{"formula": "AuRbSe", "sg": "Cmcm", "case": "start: r²SCAN", "xc": "GW (G₀W₀@r2SCAN)", "calculated bandgap [eV]": 3.4}
{"formula": "CsF6LuPb", "sg": "I4mm", "xc": "GGA-PBE", "V/N [Å³/atom]": 21}
{"formula": "chalcopyrite CuAlSe2", "sg": "I-42d", "xc": "DD-r2SCANH with spin-orbit coupling", "calculated bandgap [eV]": 2.5, "experimental value": "band gap 2.67 eV (chalcopyrite)"}
{"formula": "BeIrNb", "sg": "P-62m", "xc": "r²SCAN", "modulus of volume elasticity [GPa]": 246, "shear modulus [GPa]": 125, "Young modulus [GPa]": 322}